First-principles data

* fluorinated anatase TiO2(101), with 5.2 terminal F and 5.2 bridging F per nm², etch step *TiF2 + *O + HF(g) + HF(g) → *TiF2-F + *O-H + HF(g) (HF splitting its H-F bond over TiF2 and O, with a second HF as the proton's relay), 1.16 nm² supercell: transition-state theory on HSE06-D3(BJ)//r²SCAN+rVV10 (remark: not checked against measurements) log10 k (k in s⁻¹, reaction from the adsorbed state, 25 °C) -12.0, log10 k (k in s⁻¹, reaction from the adsorbed state, 250 °C) -2.2, log10 k (k in s⁻¹, reaction from the adsorbed state, 600 °C) 2.9
* one Mo atom on free-standing pristine monolayer 1H-WS2, where it lands: r²SCAN+rVV10 (remark: this method missed its lab check) absolute out-of-plane displacement from the sheet mid-plane 3.47 Å
* cell of 16 MgO formula units in the NaCl structure with 1 Be substituting for Mg, (001) film clamped to the lattice of NbN, space group Cm, pseudocubic axes a ≤ b, single domain at 0 K and fixed strain: PBEsol (remark: not checked against measurements; r2SCAN+rVV10 missed a lab check of how strain shifts anatase's soft mode; r2SCAN+rVV10 misses the rise in permittivity seen in real (Be,Mg)O films) induced out-of-plane polarisation at a field of 1 MV/cm, in the softer sense 0.63 μC/cm2, energy density ∫E dP on charging to 1 MV/cm in the softer of the two out-of-plane directions 0.32 J/cm³
* AlB2-type yttrium diboride, r2SCAN-relaxed structure: LAK G/A (ballistic) across (0001) 0.521 ×10¹⁵ S/m², G/A (ballistic) across (101̄0) 0.623 ×10¹⁵ S/m², G/A (ballistic) across (112̄0) 0.619 ×10¹⁵ S/m², G/A (ballistic) across (101̄1) 0.592 ×10¹⁵ S/m²
* wurtzite ZnO with Mg on 66.7% of the cation sites, (0001) film at -3% biaxial strain, one quasi-random Mg32Zn16O48 cell, uniform polarization reversal through the layered hexagonal structure: r²SCAN+rVV10 (remark: not checked against measurements) energy barrier for polarization reversal 220.2 meV per formula unit, energy difference between the reversed and initial states at fixed dopant positions -0.2 meV per formula unit
* monoclinic hafnium(IV) oxide [P2₁/c], (Hᵢ + Hᵢ) complex, spin magnetic moments of 0 and 1 μB in charge states +2 and +1, respectively: DD-r²SCAN (remark: one charge is never the lowest (negative U); the pair isn't bound at some charges; from an extrapolated curve; such values missed their lab check) ΔE_rel at q = +1, initial geometry q = +2 0.83 eV, Huang–Rhys factor in charge state +1, starting from the geometry of charge state +2 21
* ZrB₂ (zirconium boride) [P6/mmm], copper diffusing by the vacancy mechanism, substitutional on the Zr site, paired with a Zr vacancy, chemical potentials limited by the elemental phases or spontaneous vacancy formation, competing compounds neglected: PBEsol on r²SCAN geometries (remark: the same calculation in r2SCAN missed its lab check; may not be converged with the cell's size; an upper bound; diffusion in real samples may be far faster) activation energy for diffusion including vacancy formation in the zirconium-rich limit 10.11 eV, activation energy for diffusion including vacancy formation in the boron-rich limit 6.87 eV
* Ru (elemental ruthenium) [P6₃/mmc]: RPBE on rescaled r²SCAN geometries (remark: not checked against measurements) bulk Sharvin conductance per unit area in the [11̄00] direction at 300 K 1.38 ×10¹⁵ S/m²
* RuO4 adsorbed on Si0.5Ge0.5(100)-(2×1), with one Cl on each dimer atom, coverage 0.82 per nm², reacted: split into RuO2 (on Ge and Si), O (on Ge and Si) and O (on Si), 2 Ru-O bonds opened: rev-vdW-DF2//r²SCAN+rVV10 (remark: not checked against measurements; one random arrangement of the alloy; other products may be lower) energy change on reactive adsorption of the gas-phase molecule (negative if exothermic) -4.75 eV
* elementary step CH₃NH₂* → CH₃NH* + H* at the Al/Sc-terminated (111) surface of Al₃Sc: harmonic transition-state theory on rev-vdW-DF2 (remark: this method missed its lab check on barriers) log10 of the rate constant of the forward reaction in s⁻¹ at 200 °C 3.1, log10 of the rate constant of the forward reaction in s⁻¹ at 300 °C 4.9, log10 of the rate constant of the forward reaction in s⁻¹ at 400 °C 6.2, log10 kb (s⁻¹ per site, unit coverages) at 300 °C 1.4, log10 of the reactive sticking probability at 300 °C -1.7
* amorphous InGaZnO4, In atom (with a share of the trapped electrons; neighbours O at 2.13, 2.16, 2.26, 2.34 and 2.47 Å; nearest metal In at 2.96 Å; 3.86 Å from the defect) at an O vacancy holding one H (charge -1; as H on metal; the missing O was bonded to 3 In; nearest metals In at 1.9 Å, In at 2.0 Å, In at 2.2 Å, Zn at 3.0 Å and In at 3.1 Å): r²SCAN (remark: such values missed their lab check, which had only other elements; a learned potential made the glass; it may ionize in a larger cell; metals trap two of the electrons, and in HSE06 such forms are almost never as stable as charge +1) ¹¹⁵In quadrupole coupling C_Q (eQV_zz/h) -229 MHz, quadrupolar asymmetry 0.65
* CaSi (calcium monosilicide) [Cmcm], C_{Si}: r²SCAN relaxation volume V_rel calculated with a supercell of 192 lattice sites -18.7 Å³, shortest defect–Si distance 1.99 Å, Δr(C), displacement of the defect atom from the site centre 0.33 Å, Bader net charge of the carbon atom forming the defect -2.38 e